First-principles data

compound	symmetry	case	method	remark	result
rhombohedral Hg<sub>2</sub>Mg<sub>5</sub>S<sub>4</sub>Se<sub>3</sub>	R3m, #160	+1.5% biaxial strain in the (11-20) plane	DFT-PBEsol	-	ΔE vs. the undeformed cell 2.506 meV atom⁻¹; ⟨σ<sub>∥</sub>⟩ (tension positive) 1.120 GPa
tetragonal Ti<sub>3</sub>Pd<sub>5</sub>	P4/mmm, #123	-2.4% uniaxial strain along [100]	optB88-vdW	-	mean density of states in a window of roughly ±0.2 eV centred on E<sub>F</sub> 0.745 states/eV per atom
orthorhombic Ge<sub>2</sub>C<sub>3</sub>	Imm2, #44	-	r2SCAN+rVV10	-	volume 11.1 A^3/atom
hexagonal InTi4SiC2	P-6m2	-	DFT-PBEsol	-	volume 13.6 A^3/atom
monoclinic Co<sub>3</sub>Ni<sub>2</sub>Si<sub>5</sub>	C2/m, #12	-	DFT-PBEsol	-	volume 10.6 A^3/atom
MnNiSn	P63/mmc	-	MACE-MPA-0 (machine-learned potential)	-	Voigt–Reuss–Hill shear modulus 32.67 GPa; Hill Young's modulus E<sub>H</sub> 89.11 GPa; elastic stiffness c11 178.2 GPa; elastic stiffness c12 138.5 GPa; elastic stiffness c13 48.07 GPa; elastic stiffness c33 173.2 GPa
tetragonal Na<sub>2</sub>MnSnSe<sub>4</sub>	I-4, #82	+2.4% uniaxial strain along [001]	DFT-PBEsol	-	highest spin magnetic moment among all atomic sites 4.105 Bohr magnetons; ΔE vs. the undeformed cell 0.121 meV atom⁻¹; axial stress under uniaxial loading (tensile positive) 0.086 GPa
hexagonal Nb<sub>2</sub>AlN	P6<sub>3</sub>/mmc, #194	-	PET-OMat-S (machine-learned potential)	-	Voigt–Reuss–Hill shear modulus 79.36 GPa; Hill Young's modulus E<sub>H</sub> 208.0 GPa; elastic stiffness c11 237.6 GPa; elastic stiffness c12 127.4 GPa; elastic stiffness c13 160.6 GPa; elastic stiffness c33 302.3 GPa
VCuAl	P4/nmm	-1.5% biaxial strain in the (100) plane, other dimensions held	WC	-	calculated energy band gap 0.00 eV
monoclinic GeIBr<sub>2</sub>	C2/m, #12	at 3 GPa	HSE06+D3	-	calculated energy band gap 2.98 eV
tetragonal RuRh<sub>3</sub>Al<sub>4</sub>	P4/mmm, #123	-	DFT (LDA)	-	elastic stiffness c33 402.9 GPa; elastic stiffness c44 126.8 GPa; ν (Hill average) 0.263; speed of sound (longitudinal, polycrystalline) 6.910 km s⁻¹; v<sub>t</sub> (polycrystal) 3.921 km s⁻¹; elastic-constant Debye temperature T<sub>D</sub> 555.0 K
Ta2WGe2	P4/mbm	-1.5% biaxial strain in the (001) plane	PET-OMAD-S (machine-learned potential)	-	ΔE vs. the undeformed cell 6.429 meV atom⁻¹; ⟨σ<sub>∥</sub>⟩ (tension positive) -4.247 GPa
hexagonal BaPdAs	P-6m2, #187	-	PET-MAD-S 1.6 (machine-learned potential)	-	volume 26.2 A^3/atom
KOsOBr4	C2/m	-2.4% uniaxial strain along [001]	r2SCAN+D3(BJ)	-	longest Br bond length in the first coordination shell 2.522 Å; ⟨ε<sub>⊥</sub>⟩ 0.555 %
ε-TaN	P-62m, #189	+3% uniaxial strain along [1-100]	HSE12s	doubtful: the average over energy may be far from the value at the Fermi level itself, and can even change the other way	mean density of states in a window of roughly ±0.2 eV centred on E<sub>F</sub> 0.073 states/eV per atom
orthorhombic K<sub>4</sub>AuH<sub>3</sub>	Fmmm, #69	-	SevenNet-0 (machine-learned potential)	-	lowest q = 0 optical phonon frequency ν<sub>opt</sub> (minus sign if imaginary) 20.78 1/cm